Calculated properties

hexagonal Nb2RuTi3 [No. 194] by PBEsol → near-Fermi-level density of states (DOS, window half-width ≈ 0.4 eV) 0.810 states/eV per atom, modulus of rigidity (Hill average) 71.51 GPa, isotropic Young's modulus in the Voigt–Reuss–Hill (VRH) scheme 188.6 GPa, c11 266.5 GPa, c12 104.5 GPa, c13 134.8 GPa
La8P3NS3 [R-3m], +2% biaxial strain in the (10-10) plane by r2SCAN → near-Fermi-level density of states (DOS, window half-width ≈ 0.4 eV) 0.607 states/eV per atom, ΔE vs. the undeformed cell 8.017 meV/atom, average in-plane normal stress (+ tensile, − compressive) 2.357 GPa